| formula | system | functional | remark | result |
|---|---|---|---|---|
| CH2CHCHCH2 on Mo(110) | - | optB88-vdW//rev-vdW-DF2 | the same calculation in rev-vdW-DF2 missed its lab check | binding energy to the surface (negative if bound) -2.67 eV; ΔE_form (ref. CH4(g) and H2(g)) 2.03 eV |
| SiH2Cl2 adsorbed on hydroxylated wurtzite ZnO(0001) with 5.6 bridging OH per nm² | coverage 0.92 per nm², intact | RPBE-D3//r2SCAN+rVV10 | not checked against measurements; the slab has an unscreened polarization field; at best metastable, as a reacted form is lower in r2SCAN+rVV10; a bond of the surface opens | ΔE_ads (negative means binding) -1.57 eV |
| H adatom on mixed NH2/NH3-terminated AlN(0001), 3:1 NH2:NH3 on the top Al atoms | coverage 1.00 per nm² | r2SCAN+rVV10 | not checked against measurements; the program warned about an electronic state; a self-trapped state could be lower; the gap nearly closes, so it's sensitive to the cell and method; the slab has an unscreened polarization field | ΔE_ads (negative means binding) -0.89 eV; adsorption energy using one-half the total energy of free H2 as the zero 1.45 eV |
| NH3 adsorbed on θ-TaN(0001), with a full layer of NH in the places of the next N | coverage 1.12 per nm², intact | vdW-DF2 | not checked against measurements; an idealized termination | ΔE_ads (negative means binding) -0.20 eV |